Simulation summary

When the reaction Si-C + HCl → Si-Cl + H-C of one molecule with one Si-C bond in hydrogenated amorphous silicon carbonitride (SiCN:H) with 39% H (modelled as Si36N22C28H54) (at one 1.89 Å bond picked for a low transition state and for a low product, with the attacked Si bonded to 1 H, 1 N and 2 C, and the leaving C to 1 H and 3 Si at angles of 90°, 110° and 146° to the bond, with the molecule beside it, before it reacts) is calculated with r²SCAN+rVV10 (remark: the glass is a bond-switching model), the distance from the attacked Si to the leaving C is 1.89 Å, the distance from the attacked Si to the molecule's Cl is 4.51 Å, the distance from the molecule's Cl to the transferred H is 1.31 Å and the distance from the leaving C to the transferred H is 3.83 Å.
When the reaction Si-C + NH3 → Si-NH2 + H-C of one molecule with one Si-C bond in amorphous silicon oxycarbide with 9% C and no H (modelled as Si42C10O64) (at one 2.05 Å bond picked for a low transition state, with the attacked Si bonded to 2 O and 2 C, and the leaving C to 4 Si at angles of 100°, 101° and 113° to the bond, in the product) is calculated with r²SCAN+rVV10 (remark: the glass is a bond-switching model), the distance from the attacked Si to the leaving C is 3.40 Å, the distance from the attacked Si to the molecule's N is 1.72 Å, the distance from the molecule's N to the transferred H is 4.00 Å and the distance from the leaving C to the transferred H is 1.10 Å.
We ran r²SCAN+rVV10 on the reaction Si-C + H2O → Si-OH + H-C of one molecule with one Si-C bond in a-SiCN:H with 21 at.% H (modeled as Si$_{46}$N$_{32}$C$_{26}$H$_{28}$) (TS for breaking one 1.92 Å Si-C bond singled out for low TS energy, attacked Si center bearing 2 N and 2 C, outgoing C attached to 1 H and 3 Si with its other bonds 84°, 111° and 113° from the one that breaks) (remark: the glass is a bond-switching model; other bonds change too; the highest of 2 saddles; a higher saddle may lie on the way) and found that its distance from the attacked Si to the leaving C is 2.59 Å, its distance from the attacked Si to the molecule's O is 1.68 Å, its distance from the molecule's O to the transferred H is 1.02 Å and its distance from the leaving C to the transferred H is 2.72 Å.
When the reaction Si-C + H2 → Si-H + H-C of one molecule with one Si-C bond in Si$_{40}$O$_{40}$N$_{18}$C$_{10}$H$_{14}$ model of amorphous SiOCN with 11 at.% hydrogen (at one 1.98 Å bond picked for a low transition state, with the attacked Si bonded to 2 O, 1 N and 1 C, and the leaving C to 2 H and 2 Si at angles of 97°, 109° and 140° to the bond, in the product) is calculated with r²SCAN+rVV10 (remark: the glass is a bond-switching model), the distance from the attacked Si to the leaving C is 3.45 Å, the distance from the attacked Si to the molecule's attacking H is 1.46 Å, the distance from the molecule's attacking H to the transferred H is 2.02 Å and the distance from the leaving C to the transferred H is 1.09 Å.
When the reaction Si-CH3 + H2 → Si-H + CH4 of one molecule with one Si-CH3 bond in organosilicate glass (SiCOH) with one methyl group to three Si (modelled as Si30C10O55H30) (at one 1.84 Å bond picked for a low transition state, with the attacked Si bonded to 3 O and 1 C, and the leaving C to 3 H and 1 Si at angles of 109°, 110° and 115° to the bond, with the molecule beside it, before it reacts) is calculated with r²SCAN+rVV10 (remark: the glass is a bond-switching model), the distance from the attacked Si to the leaving C is 1.84 Å, the distance from the attacked Si to the molecule's attacking H is 5.30 Å, the distance from the molecule's attacking H to the transferred H is 0.74 Å and the distance from the leaving C to the transferred H is 3.58 Å.
We ran r²SCAN+rVV10 on the reaction Si-C + H2O → Si-OH + H-C of one molecule with one Si-C bond in bridged organosilica glass (SiCOH) with 25% CH$_2$ and 75% O bridges (simulated as Si$_{32}$C$_{16}$O$_{48}$H$_{32}$) (unreacted molecule next to one representative bond, d(Si–C) = 1.86 Å, attacked Si bound to 2 O + 2 C, leaving C to 2 H + 2 Si, angles to the bond at C = 108°, 110°, 118°) (remark: the glass is a bond-switching model) and found that its distance from the attacked Si to the leaving C is 1.85 Å, its distance from the attacked Si to the molecule's O is 3.42 Å, its distance from the molecule's O to the transferred H is 0.97 Å and its distance from the leaving C to the transferred H is 3.03 Å.
We ran r²SCAN+rVV10 on the reaction Si-C + HF → Si-F + H-C of one molecule with one Si-C bond in a-SiC:H with 42 at.% H (modeled as Si$_{40}$C$_{44}$H$_{60}$) (at one 1.91 Å bond picked for a low product, with the attacked Si bonded to 1 H and 3 C, and the leaving C to 1 H and 3 Si at angles of 101°, 103° and 131° to the bond, in the product) (remark: the glass is a bond-switching model) and found that its distance from the attacked Si to the leaving C is 3.53 Å, its distance from the attacked Si to the molecule's F is 1.62 Å, its distance from the molecule's F to the transferred H is 2.32 Å and its distance from the leaving C to the transferred H is 1.09 Å.
We ran r²SCAN+rVV10 on the reaction Si-CH3 + HF → Si-F + CH4 of one molecule with one Si-CH3 bond in organosilicate glass (SiCOH) with two methyl groups to three Si (modelled as Si27C18O45H54) (at one 1.84 Å bond picked as typical, with the attacked Si bonded to 3 O and 1 C, and the leaving C to 3 H and 1 Si at angles of 110°, 111° and 111° to the bond, with the molecule beside it, before it reacts) (remark: the glass is a bond-switching model) and found that its distance from the attacked Si to the leaving C is 1.84 Å, its distance from the attacked Si to the molecule's F is 3.53 Å, its distance from the molecule's F to the transferred H is 0.96 Å and its distance from the leaving C to the transferred H is 2.91 Å.
When the reaction Si-CH3 + NH3 → Si-NH2 + CH4 of one molecule with one Si-CH3 bond in OSG network (SiCOH) of composition Si$_{22}$C$_{22}$O$_{33}$H$_{66}$ with as many CH3 groups as silicon atoms (unreacted molecule next to one representative bond, d(Si–C) = 1.85 Å, attacked Si bound to 3 O + 1 C, leaving C to 3 H + 1 Si, angles to the bond at C = 110°, 111°, 112°) is calculated with r²SCAN+rVV10 (remark: the glass is a bond-switching model), the distance from the attacked Si to the leaving C is 1.87 Å, the distance from the attacked Si to the molecule's N is 2.20 Å, the distance from the molecule's N to the transferred H is 1.02 Å and the distance from the leaving C to the transferred H is 2.77 Å.